Ru(10-11) slab with adsorbed cyclo[C(C(C)(CH3))CCHC(CH3)(O)CHCH] / rev-vdW-DF2 / net atoms-in-molecules (AIM) charge of the adsorbate -1.53 e / adsorption-induced work function change at a coverage of one adsorbate per 1.59 nm² -0.70 eV / highest harmonic vibrational frequency of the adsorbate 3031 cm⁻¹